Formula & Symmetry & System & Method & Remark & Result \\
\hline
beta-trisilicon tetranitride & - & interstitial Al, charge state +3, free-carrier scattering neglected, defect concentration 1 × 10²⁰ cm⁻³ & HSE06 (partly with r2SCAN force constants) + T-matrix and Boltzmann transport & the same calculation in r2SCAN missed its lab check on dopants that give free carriers; the defect's scattering is probably a little low; this method makes the pure crystal's conductivity far too high & mean phonon-defect scattering rate from the force-constant change alone (2 THz) 0.39 ns⁻¹; mean phonon-defect scattering rate from the force-constant change alone (3 THz) 4.6 ns⁻¹; mean phonon-defect scattering rate from the force-constant change alone (4 THz) 8.0 ns⁻¹; mean phonon-defect scattering rate from the force-constant change alone (6 THz) 110 ns⁻¹; mean phonon-defect scattering rate from the force-constant change alone (8 THz) 100 ns⁻¹; mean phonon-defect scattering rate from the force-constant change alone (12 THz) 100 ns⁻¹ \\
Al in place of Hf paired with a vacancy of O at the 180° domain wall on (010) in polar orthorhombic (Pca21) HfO2 & - & with the tetragonal pattern reversed and the polar layers in register, which is locally Pbca, charge +1, defect at (0, 0, 0) and (0.25, -0.25, -0.25) of the non-polar parent's cell, 3-fold O site, one defect per 53 Å² of wall, wall moving with oxygen staying in its cation tetrahedron & r2SCAN on r2SCAN+rVV10 geometries & not checked against measurements; uncorrected for its images' field, which can attract the wall & barrier for the wall to step through the defect (easier direction) 0.907 eV; barrier for the wall to step through the defect (harder direction) 1.134 eV; highest overall climb for the wall to pass the defect (easier direction) 2.063 eV; highest overall climb for the wall to pass the defect (harder direction) 2.406 eV \\
amorphous indium gallium zinc oxide with an atomic ratio of In:Ga:Zn = 2:1:3 & - & In atom (neighbours O at 2.07, 2.10, 2.20, 2.26 and 2.31 Å; nearest metal Zn at 3.18 Å; 5.22 Å from the defect) at an O vacancy (charge +1; the missing O was bonded to 1 Ga and 3 Zn; nearest metals Ga at 1.8 Å, Zn at 1.9 Å, Zn at 2.4 Å, Zn at 2.4 Å and Zn at 3.3 Å) & HSE06 on r2SCAN geometries & not checked against measurements; a learned potential made the glass; it may ionize in a larger cell; this method's Ga and In couplings were 30 to 70% too small in two measured radicals; the isotropic part lacks core polarization; this form is never the stable one in HSE06 & isotropic ¹¹⁵In hyperfine coupling 59.3 MHz; principal ¹¹⁵In hyperfine value (smallest in size) 58.0 MHz; principal ¹¹⁵In hyperfine value (middle in size) 58.1 MHz; principal ¹¹⁵In hyperfine value (largest in size) 61.7 MHz \\
clean a-HfO$_2$ & - & etch step (*Br)2(*O)2HfBr2 → the surface without it + HfBr4(g) (HfBr4 leaving; once the site has reacted with 4 HBr), 1.19 nm² supercell & r2SCAN+rVV10 & not checked against measurements; a lower path may exist; it's only for a move to another site; one patch of a glass that a learned potential made; the saddle may be that of another motion & activation barrier (from an intermediate) 0.64 eV; reverse barrier (from an intermediate) 0.89 eV \\
two-atom system of uncharged He and Cr in free space & - & lowest state identified, spin-unrestricted SCF & scalar-relativistic r2SCAN & - & expectation value of S² (0.6 Å apart) 0.00; expectation value of S² (0.7 Å apart) 6.02; expectation value of S² (0.8 Å apart) 6.03; expectation value of S² (0.9 Å apart) 6.05; expectation value of S² (1 Å apart) 6.10; expectation value of S² (1.1 Å apart) 6.19 \\
Ag_Mo substitutional defect in the outermost plane of the stepped Mo(321) facet & - & - & RPBE on rescaled rev-vdW-DF2 geometries & the same calculation in rev-vdW-DF2 missed its lab check on pure metals & substitution energy (Ag taken from solid Ag, Mo returned to solid Mo) -0.23 eV; segregation energy (from the like site 4.0 Å deep, negative if this site is favored) -2.15 eV \\
adsorbate-free Ge(001)-(2×1) & - & reaction GeH4(g) → GeH3* + H* (dissociative adsorption; GeH3 goes to the Ge atom and H to the Ga atom) at the two atoms of one dimer (bare Ge and bare Ga), 2.56 nm² supercell & r2SCAN+rVV10 & - & length of the new Ge-Ge bond in the product 2.42 Å; length of the new H-Ga bond in the product 1.55 Å \\
a-InGaZnO$_4$ at a low density of 4.75 g/cm³ & - & O atom (bonded to 1 In, 1 Ga and 1 Zn; 3.16 Å from the defect) at an O vacancy holding one H (charge +1; as H on metal; the missing O was bonded to 1 In and 2 Ga; nearest metals In at 2.0 Å, Ga at 2.7 Å, Ga at 2.9 Å, Zn at 3.2 Å and Zn at 3.3 Å) & LAK on r2SCAN geometries & such values missed their lab check; a learned potential made the glass; includes a lasting rearrangement of the glass & quadrupole coupling C_Q of ¹⁷O 4.26 MHz \\
dissociation of gas-phase CH$_2$ClCH$_2$Cl on electron capture into neutral Cl and a loose fragment complex of overall formula CH$_2$ClCH$_2$⁻ & - & parent molecule: 1,2-dichloroethane & ωB97M-V//ωB97X-D3(BJ) & not checked against measurements & thermochemical threshold energy at 0 K 0.62 eV \\
Ta(NH$_3$)Cl$_3$* → Ta(NH$_3$)Cl$_2$* + Cl* on the N-terminated ε-TaN(10$\bar{1}$1) surface & - & - & optB88-vdW//rev-vdW-DF2 & this method puts whole depositions too far uphill & reaction energy (each species adsorbed separately) -0.50 eV \\
GaN (gallium mononitride) & - & interstitial Zr, lowest-energy structure on the migration pathway & HSE06 & a rival form or path lies close; not checked against measurements & lowest principal value of the elastic dipole (positive if it expands the crystal) (charge +2, Fermi level at the valence band top) 26.9 eV; middle principal value of the elastic dipole (positive if it expands the crystal) (charge +2, Fermi level at the valence band top) 32.5 eV; highest principal value of the elastic dipole (positive if it expands the crystal) (charge +2, Fermi level at the valence band top) 33.3 eV \\
Mo$_2$C (molybdenum hemicarbide) & Pbcn & vacancy-mediated migration of Cu, substituting for Mo, with an Mo vacancy partner, cell setting a < c < b & HSE06 on r2SCAN geometries & not checked against measurements; a hybrid on so coarse a k-mesh is unreliable in a metal; activation energies built on it missed their lab check & migration barrier (along [001]) 2.99 eV \\
CHF$_2$ + CHF$_2$ dissociation channel of the isolated CHF$_2$CHF$_2$ molecule & - & parent molecule: 1,1,2,2-tetrafluoroethane & B2GP-PLYP-D3(BJ)//ωB97X-D3(BJ) & not checked against measurements & bond dissociation energy at 0 K 3.87 eV \\
C_N at the 180° domain wall parallel to (21$\bar{3}$0) in hexagonal wurtzite AlN & - & array of kinks spaced 2.5 cells apart on an IDB*, wall moves as the kinks move, defect of charge -1, wall area 123 Å²/defect & LDA on r2SCAN+rVV10 geometries & not checked against measurements; uncorrected for its images' field, which can attract the wall & barrier for the wall to step through the defect (easier direction) 1.021 eV; barrier for the wall to step through the defect (harder direction) 1.022 eV; highest overall climb for the wall to pass the defect (easier direction) 1.460 eV; highest overall climb for the wall to pass the defect (harder direction) 1.471 eV \\
In-Zn-O in the amorphous phase (In:Zn at. ratio 1:1) & - & Zn atom (bonded to 4 O; 3.97 Å from the defect) at an O vacancy (charge +2; the missing O was bonded to 4 In; nearest metals In at 2.1 Å, In at 2.3 Å, In at 2.3 Å, In at 2.6 Å and Zn at 3.0 Å) & LAK on r2SCAN geometries & such values missed their lab check; a learned potential made the glass & quadrupole coupling C_Q of ⁶⁷Zn -7.9 MHz \\
clean Cu(111) surface & - & reaction Hf(OtBu)4 → Hf(OtBu)3* + OtBu* (Hf(OtBu)4 = tetrakis(tert-butoxo)hafnium), cell footprint 1.48 nm², gas pressure set to 10 Pa & transition-state theory on rev-vdW-DF2//r2SCAN+rVV10 & this method missed its lab check on sticking probabilities; crowded by its periodic images; the product can fall back, so it assumes a further step that takes 1 s & log10 of the net rate per site in s⁻¹, ignoring competing reactions (150 °C) -1.0; log10 of the net rate per site in s⁻¹, ignoring competing reactions (250 °C) -3.8; log10 of the net rate per site in s⁻¹, ignoring competing reactions (350 °C) -5.7; log10 of the net rate per site in s⁻¹, ignoring competing reactions (450 °C) -7.1 \\
a-SiO$_2$ surface terminated by 4.1 Si-CH$_3$ nm⁻² & - & tricarbonyl(trimethylenemethane)ruthenium adsorbed, surface cell area 1.45 nm² & transition-state theory on ωB97M-V//r2SCAN+rVV10 & not checked against measurements; one patch of a glass that a learned potential made; the slab may have a lower form & Arrhenius activation energy of molecular desorption (250 °C) 0.47 eV; log10 of the rate constant of molecular desorption in s⁻¹ (150 °C) 11.2; log10 of the rate constant of molecular desorption in s⁻¹ (250 °C) 12.3; log10 of the rate constant of molecular desorption in s⁻¹ (350 °C) 13.0 \\
interstitially incorporated Ru in amorphous Si$_4$O$_5$N$_2$ & - & total cell charge +2, mean over cells of the lowest-energy site & r²SCAN & this method missed its lab check; a learned potential made the glass & distance from Ru to its nearest atom 2.01 Å \\
wurtzite AlN alloyed with Mg and Hf at 8.33% and 8.33% of the cation sites, respectively & - & (0001) film, equibiaxial strain -1%, one SQS realization, cell contents Al$_{40}$Mg$_4$Hf$_4$N$_{48}$ & r²SCAN & not checked against measurements & static permittivity perpendicular to c (at fixed strain) 8.20; static permittivity along c (at fixed strain) 10.50 \\
the reaction dmbd* → CH3C(CH)C(CH2)CH3* + H* on Ru(10-15) & - & dmbd: 2,3-dimethylbutadiene & r2SCAN+rVV10//rev-vdW-DF2 & not checked against measurements & reaction energy (each species adsorbed separately) 0.10 eV \\
CoSi(100) slab with one Mo atom substituted at the Si site 4.4 Å below its Co/Si-terminated surface & - & - & rev-vdW-DF2 & this method missed its lab check on pure metals; the clean slab may be magnetic & substitution energy (Mo taken from solid Mo, Si returned to solid Si) 2.01 eV \\
aqueous Zr–N bond cleavage by H2O in Zr(OH)$_3$-NH$_2$ (oxidized Zr nitride surface cluster) & - & hydrolytic cleavage in neat water with 3 additional explicit waters & r2SCAN-D4/SMD//B3LYP-D4 & this method missed its lab check; includes the metal's uptake of water; the metal may hold too few waters & Gibbs energy of the reactant complex relative to the separated reactants (25 °C) -100.8 kJ/mol; Gibbs energy of the transition state relative to the separated reactants (Zr-N breaks, 25 °C) -57.3 kJ/mol; Gibbs energy of the product complex relative to the separated reactants (25 °C) -81.7 kJ/mol \\
SiMe2(NMe2)2 adsorbed on hydroxylated α-Al2O3(0001), with 15.3 bridging OH per nm² & - & non-dissociative adsorption, θ = 0.73 nm⁻² & RPBE-D3//r2SCAN+rVV10 & not checked against measurements & adsorption energy (negative if bound) -0.89 eV \\
single O_Al defect in the first atomic layer of RuAl(110) (Al/Ru termination) & - & optimized geometry has O off its nominal site & r2SCAN+rVV10 on rescaled rev-vdW-DF2 geometries & the same calculation in rev-vdW-DF2 missed its lab check on pure metals; the slab may have a lower magnetic state; metastable, as the impurity lies lower away from the site & substitution energy (O taken from gaseous H2O minus H2, Al returned to solid Al) 2.68 eV; segregation energy (from the like site 4.2 Å deep, negative if this site is favored) -2.06 eV \\